Computed values

When AlB2-type ScZn2 is calculated with BEEF-vdW, the formation energy is -0.35 eV per atom. When Cs2GaCl5 (I4mm) (using the Cs2InCl5 cell parameters) is calculated with r2SCAN+D4, the calculated band gap is 4.09 eV. When MgCdZn4S6 (Pmm2) is calculated with PET-OMat-S+D3(BJ) (machine-learned potential), the shear modulus (Hill average) is 26.21 GPa, the Young's modulus (Hill average) is 69.90 GPa, the Poisson's ratio (Hill average) is 0.333, the longitudinal speed of sound in a polycrystal is 5.165 km/s, the transverse speed of sound in a polycrystal is 2.583 km/s and the elastic Debye temperature is 313.7 K. We ran r2SCAN on LuO2 (P-1) (using the YO2 cell parameters) and found that its density of states within about 0.2 eV of the Fermi level is 0.444 states/eV per atom.